DFT results

At the r2SCAN+SOC level, ZrHf3Mg3 [P63/m] shows an electronic DOS in a window of about ±0.4 eV centered on the Fermi energy of 0.795 states/eV per atom.
At the LAK level, Sn2Cu2InYS6 [C2] shows a computed band gap of 1.14 eV.
According to HSE12, a (100)-oriented surface of strontium molybdate(VI) [Cmcm] (11.4 Å film) (remark: doubtful: it includes the strain energy of another functional's geometry) has a surface energy per unit area of 0.23 J m⁻².
According to GGA-PBEsol, a (100)-oriented Ni4Pt2Co3 surface [C2/m] (11.4 Å film) has a computed band gap of 0.00 eV.
At the r²SCAN level, lanthanum cobalt oxide [R-3c] shows an a of 5.428 angstrom, a lattice constant c of 12.96 angstrom, a volumetric mass density of 7.405 g/cm^3, a mean nearest-neighbour distance of 2.024 angstrom and an average distance between Co and its 6 nearest neighbours of 1.928 angstrom. In the lab, it shows a = 5.433, c = 13.074 Å (rhombohedral perovskite) and a density of 7.28 g/cm³ (298 K, theoretical density from lattice constants).
At the r²SCAN level, a (10-10)-oriented Ni2ScSb surface [P63/mmc] (3.6 Å film) shows an electronic DOS in a window of about ±0.2 eV centered on the Fermi energy of 0.561 states/eV per atom.
At the HSE level, the (110) surface of ScHfIr2 [P4/mmm] (6.6 Å film) shows an electronic DOS in a window of about ±0.2 eV centered on the Fermi energy of 0.498 states/eV per atom.
According to HSE, Au3Rh2Y3 [P-62m] has an electronic DOS in a window of about ±0.2 eV centered on the Fermi energy of 0.375 states/eV per atom.
At the r²SCAN level, neutral B_Ni (12-fold site) in Ni20Fe3B6 [Fm-3m] (29-atom cell) shows an electronic DOS in a window of about ±0.4 eV centered on the Fermi energy of 0.648 states/eV per atom, a spin polarization ratio near the Fermi energy of -31.04 %, a net μ_spin per cell of 14.47 Bohr magnetons and a maximum spin magnetic moment on a single atom of 3.385 Bohr magnetons.
At the r²SCAN level, a (110)-oriented AlAgLa4 surface [P4/mmm] (5.4 Å film) shows an electronic DOS in a window of about ±0.2 eV centered on the Fermi energy of 1.037 states/eV per atom.
At the HSE level, GaAl3Cd4As4S4 [R3m] shows a computed band gap of 1.91 eV.
According to GGA-PBEsol, Al2Ag2SSe3 [C2] has an effective mass of electrons of 0.15 m_e.
According to N12, Al_Ga in Ga2V3C [P4132] (1 in 8) has a computed energy of the lowest unoccupied state relative to the highest occupied state of 0.000 eV.
According to PET-OMAD-S (machine-learned potential), Pb_Ru in Al2Ru [Fddd] (1 in 8) has a substitution energy of 5.91 eV.
According to PET-OMat-S (machine-learned potential), neutral Vac_Ga (next to 4 Sb) in Ga3InN2Sb2 [R3m] (32-atom cell, from the pure elements) has a formation energy E_f of -1.04 eV.
At the EAM (force field) level, Ni3CoFe2 [P-3m1] (remark: without LO-TO splitting) shows a highest-frequency Γ mode without LO–TO splitting of 304 cm-1.
At the r²SCAN level, I_Se in Pb3SSeTe [P21/m] (1 in 4) shows an a of 8.638 angstrom, a unit cell dimension b of 4.419 angstrom, a lattice constant c of 11.05 angstrom, a doped-site bond distance d_avg, averaged over the 4 nearest neighbours of 3.307 angstrom and a ΔV/V (per-atom volumes) of 0.794 %.
According to HSE, ScRa2SbO6 [Fm-3m] has a volume per atom of 14.3 A^3/atom.
At the optB88-vdW level, a neutral Pt vacancy (next to 6 Te) in Pt5Se6Te4 [P-1] (30-atom cell, from the pure elements) (remark: doubtful: it includes the strain energy of another functional's geometry) shows a formation energy E_f of 1.51 eV.
According to HSE06+D3(BJ), a 2D sheet of kermesite (antimony oxysulfide) (2 layers) has an ionization energy of 5.77 eV.
At the r²SCAN level, neutral Vac_Zn (14-fold site) in GaZn3Y4 [R-3m] (32-atom cell, from the pure elements) shows a formation energy E_f of 1.15 eV.
According to r2SCAN+rVV10, TiZrHfS6 [Cm] has a computed minimum direct band gap of 0.827 eV.
According to MS-B86bl, CaPd2In7 [I4/mmm] has an electronic DOS in a window of about ±0.4 eV centered on the Fermi energy of 0.359 states/eV per atom.
According to HSE, vanadium on the tantalum site in thoreaulite (SnTa2O6) (25% V) has an a of 17.04 angstrom, a unit cell dimension b of 4.832 angstrom, a lattice constant c of 5.521 angstrom, a doped-site bond distance d_avg, averaged over the 6 nearest neighbours of 1.935 angstrom and a ΔV/V (per-atom volumes) of -2.855 %.
At the LDA level, neutral Va_Hf in TaHfVC3 [P3m1] (24-atom cell) shows an electronic DOS in a window of about ±0.4 eV centered on the Fermi energy of 0.354 states/eV per atom.
At the LAK level, neutral In_Bi in BiInO4 [P2/c] (24-atom cell) shows a net μ_spin per cell of 2 Bohr magnetons and a maximum spin magnetic moment on a single atom of 0.692 Bohr magnetons.
At the r2SCAN-L level, neutral Fe_Ti in Pt2FeTi [P4/mmm] (32-atom cell) (remark: doubtful) shows an electronic DOS in a window of about ±0.4 eV centered on the Fermi energy of 0.509 states/eV per atom, a spin polarization ratio near the Fermi energy of -67.21 %, a net μ_spin per cell of 20.72 Bohr magnetons and a maximum spin magnetic moment on a single atom of 3.126 Bohr magnetons.
At the r²SCAN level, neutral Vac_Co (next to 4 Fe, 2 Ni and 6 Pt) in Ni4Pt3Co2Fe3 [Pm] (24-atom cell, from the pure elements) (remark: doubtful: it includes the strain energy of another functional's geometry) shows a formation energy E_f of 1.12 eV.
According to LDA, the (100) surface of Tl2PdHgCl6 [C2/m] (10.3 Å film) has a computed minimum direct band gap of 1.507 eV.
At the GGA-PBEsol level, La2Pd5PtSi [Cm] shows a volume per atom of 18.1 A^3/atom.
According to MACE-MPA-0 (machine-learned potential), P_C in AlGaTa4C2 [P-6m2] (1 in 8) has a substitution energy of 1.78 eV.
At the r²SCAN level, a (010)-oriented Ni4PtFe2 surface [Cm] (5.1 Å film) shows a net spin moment of 1.42 μB/atom.